Computed values

Formula	Space group	Theory	Result
monoclinic ZrSiSb₂	Pm, monoclinic	r²SCAN	Zr-4d N(EF) per eV per Zr atom 0.057; Si-3p N(EF) per eV per Si atom 0.021; Sb-5s N(EF) per eV per Sb atom 0.003; Sb-5p N(EF) per eV per Sb atom 0.037
MgZn2Ga3	R-3m	r²SCAN	Zn-3d N(EF) per eV per Zn atom 0.010; Ga-4s N(EF) per eV per Ga atom 0.097; Ga-4p N(EF) per eV per Ga atom 0.34
Zr3Pt3Zn2Al	Amm2	r²SCAN	Zr-4d N(EF) per eV per Zr atom 0.86; Pt-5d N(EF) per eV per Pt atom 0.18; Zn-3d N(EF) per eV per Zn atom 0.009; Al-3p N(EF) per eV per Al atom 0.49
Rh2ZnSn	P4/mmm	r²SCAN	Rh-4d N(EF) per eV per Rh atom 0.38; Zn-3d N(EF) per eV per Zn atom 0.007; Sn-5s N(EF) per eV per Sn atom 0.059; Sn-5p N(EF) per eV per Sn atom 0.19
cubic LaScMgGa	F4̄3m, cubic	r²SCAN	La-5d N(EF) per eV per La atom 0.88; La-4f N(EF) per eV per La atom 0.12; Sc-3d N(EF) per eV per Sc atom 1.30; Ga-4s N(EF) per eV per Ga atom 0.026; Ga-4p N(EF) per eV per Ga atom 0.093
orthorhombic V₆Cr₅Mn	Immm, orthorhombic	r²SCAN	V-3d N(EF) per eV per V atom 0.86; Cr-3d N(EF) per eV per Cr atom 0.55; Mn-3d N(EF) per eV per Mn atom 0.43
orthorhombic Au₄InGeSb₂	Fmmm, orthorhombic	r²SCAN	Sb-5p N(EF) per eV per Sb atom 0.65
orthorhombic YGaAl₄	Immm, orthorhombic	r²SCAN	Y-4d N(EF) per eV per Y atom 0.55; Ga-4s N(EF) per eV per Ga atom 0.092; Ga-4p N(EF) per eV per Ga atom 0.26; Al-3p N(EF) per eV per Al atom 0.25
Ta3Nb6Mo	P21/m	r²SCAN	Ta-5d N(EF) per eV per Ta atom 1.04; Nb-4d N(EF) per eV per Nb atom 1.03; Mo-4d N(EF) per eV per Mo atom 0.67
hexagonal Zr₇Ni₃	P6₃mc, hexagonal	r²SCAN	Zr-4d N(EF) per eV per Zr atom 1.12; Ni-3d N(EF) per eV per Ni atom 0.32
tetragonal Y₂AgAu₄Ga₃	P4̄m2, tetragonal	r²SCAN	Y-4d N(EF) per eV per Y atom 0.88; Ag-4d N(EF) per eV per Ag atom 0.074; Au-5d N(EF) per eV per Au atom 0.11; Ga-4s N(EF) per eV per Ga atom 0.051; Ga-4p N(EF) per eV per Ga atom 0.56
trigonal Ba₃YRu₂O₉	P3̄m1, trigonal	r²SCAN	Ba-5d N(EF) per eV per Ba atom 0.029; Y-4d N(EF) per eV per Y atom 0.073; Ru-4d N(EF) per eV per Ru atom 0.90; O-2p N(EF) per eV per O atom 0.080